When Cr₃GaC₂ (space group No. 194) is calculated with DFT-PBEsol, the calculated density is 6.89 g/cm^3, the energy relative to competing phases is 76 meV atom⁻¹ and the total DOS at the Fermi energy is 0.88 per eV per atom.